Si(100)-(2×1):H,OH with one of each on every dimer and all OH along the same edge of the row, F atom (in a molecule with no bond to the surface; bonded to Cl) of intact adsorbed ClF3, adsorbate coverage of 0.85 per nm² by PBEsol ΔSCF on r2SCAN+rVV10 geometries (remark: the surface is metastable, as it has a lower form; at best metastable, as a reacted form is lower; less sure, as electrons probably drifted into a level that the hole pulls down; a charge-transfer final state, so the main line may lie higher) → F 1s binding energy (referenced to the vacuum level of the adsorbate-free surface, calibrated to one measured line) 688.96 eV
monoclinic HfO<sub>2</sub> (-111) surface after fluorination (18.3 × 10¹⁴ F atoms/cm²), F atom (bonded to W; F-W 1.82 Å) of intact adsorbed WF6, adsorbate coverage of 0.76 per nm² by PBEsol ΔSCF on r2SCAN+rVV10 geometries (remark: its lab check passed, but had no case like this; the surface is metastable, as it has a lower form; a bond of the surface opens; less sure, as electrons probably drifted into a level that the hole pulls down) → F 1s binding energy (referenced to the vacuum level of the adsorbate-free surface, calibrated to one measured line) 693.71 eV